Simulation summary

r²SCAN run on Cs2NH5 [Cm], (010) facet, 6.6 Å film finished: electron affinity χ = 0.53 eV
HSE12s run on MgCdZn3Te5 [R3m], (11-20) surface, 8.8 Å film finished: electron affinity χ = 3.22 eV
LDA run on wurtzite-derived zinc titanium nitride, (010) facet, 9.7 Å film finished: electron affinity χ = 2.96 eV
PBEsol run on Fr2AsOF5 [I4mm], (100) facet, 12.7 Å film (remark: doubtful: the cell isn't fully relaxed) finished: electron affinity χ = 2.75 eV
r²SCAN+D3(BJ) run on ordered GaSe0.5S0.5 [R3m], 2D form, 3 layers (remark: doubtful) finished: electron affinity χ = 4.17 eV
r²SCAN run on BiCuSF2 [Cmcm], (110) facet, 3.7 Å film finished: electron affinity χ = 3.17 eV
HSE06 run on BeAg2SnS4 (beryllium silver tin sulfide) [I-42m], (100) facet, 5.2 Å film finished: electron affinity χ = 4.43 eV
HSE06 run on SnAu2F8 (tin gold fluoride), 2D form finished: electron affinity χ = 7.03 eV